compound; space group; system; method; remark; result
CaSrF₂; C2/m, #12; -; DFT-r2SCAN; -; "density of states N(E) averaged over approximately EF ± 0.4 eV 0.432 states/eV per atom; maximum zone-centre phonon frequency ω_max of the modelled cell 296.1 cm⁻¹"
Y3HfAl8; P3m1; -; AM05; -; density of states N(E) averaged over approximately EF ± 0.4 eV 0.512 states/eV per atom
Ti₂MoZr₆N₃; C2/m, #12; uniaxially strained by -2% along [010]; DFT-r2SCAN; -; "density of states N(E) averaged over approximately EF ± 0.4 eV 0.683 states/eV per atom; E_strain 3.032 meV/atom; uniaxial stress σ (positive in tension) -2.779 GPa"
SnGeMo₂O₈; Imm2, #44; -; DFT-PBEsol; not the ground state; "density of states N(E) averaged over approximately EF ± 0.4 eV 0.306 states/eV per atom; near-EF spin polarization 18.66 %; isotropic shear modulus μ (Hill approximation) 100.3 GPa; E_Hill 261.6 GPa; maximum zone-centre phonon frequency ω_max of the modelled cell 718.0 cm⁻¹; maximum local spin moment 1.159 μ_B"
IrRh2Te3S6; C2/m; -; HISS; -; density of states N(E) averaged over approximately EF ± 0.4 eV 0.221 states/eV per atom
Ti₄NbVSi₄; P4/m, #83; -; SCAN; -; density of states N(E) averaged over approximately EF ± 0.4 eV 0.535 states/eV per atom
Ba₂MgCdAu₄Zn₂; C222, #21; -; optPBE-vdW; -; "density of states N(E) averaged over approximately EF ± 0.4 eV 0.453 states/eV per atom; E_mix (ref. BaMgAu₂Zn and BaCdAu₂Zn, both I-4m2) -4.005 meV/atom"
In₃Sn₂PbSb₃; R3, #146; -; DFT (LDA); -; density of states N(E) averaged over approximately EF ± 0.4 eV 0.408 states/eV per atom
HfFeS₂; P-31m, #162; -; rSCAN; not the ground state; "density of states N(E) averaged over approximately EF ± 0.4 eV 0.623 states/eV per atom; near-EF spin polarization -29.63 %; maximum local spin moment 2.964 μ_B"
La3SbBiAs; C2/c; -; GAM; -; density of states N(E) averaged over approximately EF ± 0.4 eV 0.375 states/eV per atom
HfWSi; Pnma, #62; -; BEEF-vdW; -; density of states N(E) averaged over approximately EF ± 0.4 eV 0.415 states/eV per atom
α-Zr; P63/mmc; -; HSE12; -; density of states N(E) averaged over approximately EF ± 0.4 eV 0.579 states/eV per atom
CsCl-type ScAl; -; -; WC; -; density of states N(E) averaged over approximately EF ± 0.4 eV 0.508 states/eV per atom
IrPt₂Al₂; C2/m, #12; -; r2SCAN+rVV10; -; density of states N(E) averaged over approximately EF ± 0.4 eV 0.229 states/eV per atom
Hg4SiGe3Te4; P3m1; -2.25% biaxial strain in the (0001) plane, other dimensions held; DFT-HSE06; -; "density of states N(E) averaged over approximately EF ± 0.4 eV 0.186 states/eV per atom; mean in-plane stress (negative in compression) -1.096 GPa"
SrCu₄Ag; R3m, #160; -; DFT-r2SCAN; -; "density of states N(E) averaged over approximately EF ± 0.4 eV 0.385 states/eV per atom; maximum zone-centre phonon frequency ω_max of the modelled cell 248.3 cm⁻¹"
La₂Lu₃ZrGa₄; C222, #21; -; DFT-PBEsol; -; "density of states N(E) averaged over approximately EF ± 0.4 eV 0.940 states/eV per atom; isotropic shear modulus μ (Hill approximation) 36.00 GPa; E_Hill 91.65 GPa; maximum zone-centre phonon frequency ω_max of the modelled cell 224.4 cm⁻¹; E_mix (ref. LaLu₂Ga₂ and LaZr₂Ga₂, both I4/mmm) 18.04 meV/atom; polycrystalline Poisson's ratio ν (Hill average) 0.273"
BaSrMg₂Zn₄Ge₄; C2/m, #12; -; DFT-PBEsol; -; "density of states N(E) averaged over approximately EF ± 0.4 eV 0.233 states/eV per atom; maximum zone-centre phonon frequency ω_max of the modelled cell 235.7 cm⁻¹; E_mix (ref. SrMgZn₂Ge₂ and BaMgZn₂Ge₂, both P-3m1) 3.480 meV/atom"
Rh3Pt3Au2Zn4; I4/mmm; -0.8% uniaxial strain along [001]; DFT-HSE06; -; "density of states N(E) averaged over approximately EF ± 0.4 eV 0.447 states/eV per atom; E_strain 0.294 meV/atom; uniaxial stress σ (positive in tension) -0.439 GPa"
MoRuRhSi; I4/mmm, #139; -; DFT-r2SCAN; -; "density of states N(E) averaged over approximately EF ± 0.4 eV 0.383 states/eV per atom; maximum zone-centre phonon frequency ω_max of the modelled cell 387.7 cm⁻¹"
Y₂PtAl; Amm2, #38; -; optB86b-vdW; -; density of states N(E) averaged over approximately EF ± 0.4 eV 0.930 states/eV per atom
V3Ta2NbC6; P4mm; -; DFT-r2SCAN; -; density of states N(E) averaged over approximately EF ± 0.4 eV 0.456 states/eV per atom
Ca3La3Al2GaSi3; C2; -; DFT-HSE06; -; "density of states N(E) averaged over approximately EF ± 0.4 eV 0.399 states/eV per atom; E_mix (ref. CaLaGaSi and CaLaAlSi, both Amm2) 0.725 meV/atom"
Hf₃TaS₆Se₂; C2/m, #12; -; r2SCAN+D3(BJ); -; density of states N(E) averaged over approximately EF ± 0.4 eV 0.340 states/eV per atom
Ba₂CoGe; Cm, #8; -; HSEsol; -; "density of states N(E) averaged over approximately EF ± 0.4 eV 0.416 states/eV per atom; near-EF spin polarization 6.62 %"
RhAl; R-3m, #166; -; DFT (LDA); -; density of states N(E) averaged over approximately EF ± 0.4 eV 0.344 states/eV per atom
Sc₃HfZr₂Ni₆; C2/m, #12; (001) in-plane biaxial strain of +1%; optB88-vdW; -; density of states N(E) averaged over approximately EF ± 0.4 eV 0.888 states/eV per atom
Ba₂Pd₂Ag; C2/m, #12; -; AM05; -; density of states N(E) averaged over approximately EF ± 0.4 eV 0.488 states/eV per atom
MoTeS4; P2/m; -; r2SCAN+rVV10; -; "density of states N(E) averaged over approximately EF ± 0.4 eV 0.198 states/eV per atom; near-EF spin polarization 95.84 %; maximum zone-centre phonon frequency ω_max of the modelled cell 317.3 cm⁻¹; maximum local spin moment 1.758 μ_B"
InGaSb₂; P4/nmm, #129; -; DFT-r2SCAN; -; density of states N(E) averaged over approximately EF ± 0.4 eV 0.361 states/eV per atom
HfZr₃Nb₄N₄; I4mm, #107; -; DFT-PBEsol; -; "density of states N(E) averaged over approximately EF ± 0.4 eV 0.491 states/eV per atom; isotropic shear modulus μ (Hill approximation) 103.5 GPa; E_Hill 268.1 GPa; stiffness matrix element C11 383.7 GPa; stiffness matrix element C12 112.1 GPa; stiffness matrix element C13 141.8 GPa"
Ta3Os2RuFe3Zn3; Imm2; -; DFT-PBEsol; -; "density of states N(E) averaged over approximately EF ± 0.4 eV 0.859 states/eV per atom; near-EF spin polarization -44.11 %; maximum zone-centre phonon frequency ω_max of the modelled cell 246.4 cm⁻¹; maximum local spin moment 0.782 μ_B; E_mix (ref. TaRuFeZn and TaOsFeZn, both F-43m) -0.787 meV/atom"